| compound | case | method | Δμ⊥ per cell (initial surface → TS, outward positive) [e Å] | Hirshfeld partial charge on the reacting fluorine in the transition state [e] | Hirshfeld partial charge on the reacting hydrogen in the transition state [e] | change in the slab's outward dipole per simulation cell from the unreacted surface to the products before desorption [e Å] |
|---|---|---|---|---|---|---|
| Si(110) with a monolayer of F (one on each outermost Si atom) | etch step (*Si)(*SiF)2SiF + HF(g) → (*Si)(*SiF)SiF2 + *SiHF (HF breaking the Si-Si chain bond), 1.25 nm² cell | r²SCAN+rVV10 | -0.03 | -0.12 | 0.05 | -0.03 |